DFT results

compound, symmetry, expt., theory, result
trigonal Se, P3121, "electronic permittivity = 6.6 (in the basal plane, crystalline, infrared), refractive index = 2.78 (trigonal, in the basal plane, 300 K, from 9 to 23 um), size of the birefringence = 1.04 (trigonal)", HSE06, electronic permittivity 9.25; refractive index 3.04; birefringence 0.740; reflectance below the gap 0.255; electronic polarisability 4.70 Å³ per formula unit
rock-salt HoN, -, -, HSE06, electronic permittivity 8.52; refractive index 2.92; birefringence 0.000; reflectance below the gap 0.240; electronic polarisability 4.87 Å³ per formula unit
Li2CaGeO4, I-42m, -, r²SCAN, electronic permittivity 3.12; ionic permittivity 6.38; refractive index 1.77; birefringence 0.012; reflectance below the gap 0.077; electronic polarisability 8.55 Å³ per formula unit
BiScF6, R-3, -, HSE06, electronic permittivity 2.30; refractive index 1.52; birefringence 0.015; reflectance below the gap 0.042; electronic polarisability 10.2 Å³ per formula unit